Calculated properties

rev-vdW-DF2//r²SCAN+rVV10 gives the reaction SiH2Cl2(g) → SiH2Cl* + Cl* (dissociative adsorption; SiH2Cl goes to the Si rest atom and Cl to the Si adatom) at an adatom and the nearest rest atom (bare Si and bare Si) on clean Si(111)-2×2 with adatoms (1.54 nm² cell) (remark: not checked against measurements) an adsorption energy before reaction (negative if bound) of -0.38 eV and a reaction energy (from the separated reactants to the product) of -1.94 eV.

ωB97M-V//r²SCAN+rVV10 with a CCSD(T) cluster correction gives the etch step (*Si)SiF3 + HF(g) → *SiH + SiF4(g) (HF breaking the last Si-Si back bond; once the site has reacted with 2 HF) on Si0.5Ge0.5(100)-(2×1) with one H per dimer atom (at a site where one Si atom starts bonded to F at 1.58, F at 1.59, F at 1.59, Si at 2.33 Å, 1.22 nm² cell) (remark: not checked against measurements; one random arrangement of the alloy) an adsorption energy before reaction (negative if bound) of -0.28 eV, a reaction energy (from the separated reactants to the separated products) of -1.58 eV, a reaction energy (from the separated reactants to the adsorbed products, before desorption) of -1.86 eV and a desorption energy of the gaseous product of 0.28 eV.